DFT results

crystal  space group  system  functional  remark  result
YHf5N6  C2/m  (010) surface, 14.5 Å film  hybrid DFT (HSE06)  doubtful  density of states N(E) averaged over approximately EF ± 0.2 eV 0.280 states/eV per atom
beta-molybdenum digermanide  I4/mmm, No. 139  (100) slab, 8.2-Å-thick slab  DFT-PBEsol  -  density of states N(E) averaged over approximately EF ± 0.2 eV 0.630 states/eV per atom
BaCaZnIn  F-43m, No. 216  -  DFT-PBEsol  -  density of states N(E) averaged over approximately EF ± 0.2 eV 0.784 states/eV per atom; mean magnitude of the group velocity on the Fermi surface 4.127 10⁵ m/s; Voigt–Reuss–Hill shear modulus 16.56 GPa; E_Hill 42.14 GPa; elastic stiffness coefficient c11 44.14 GPa; elastic stiffness coefficient c12 24.15 GPa
V2Fe  P-3m1, No. 164  (11-20) slab, 8.1-Å-thick slab  r2SCAN+rVV10  -  density of states N(E) averaged over approximately EF ± 0.2 eV 0.941 states/eV per atom